* K2Ba10Si4O18(O2) (space group P4/m): DFT-r2SCAN volume 16.9 Å³ per atom
* BaThO3 (barium thorium oxide) (space group R3c): r²SCAN+rVV10, harmonic lowest optical phonon frequency ω_opt(Γ) in r2SCAN (< 0 if imaginary) 35 cm^-1, r2SCAN wavenumber of the highest optical mode at Γ excluding the non-analytical term 701 cm^-1, r2SCAN minimum phonon frequency ω_min over cell-doubling modes (< 0 if imaginary) 35 cm^-1, wavenumber of the largest imaginary mode at the r²SCAN level (written as negative, 0 if absent) 0 cm^-1, maximum phonon energy ħω_max (r²SCAN) 701 cm^-1, mean phonon wavenumber at the r²SCAN level 229 cm^-1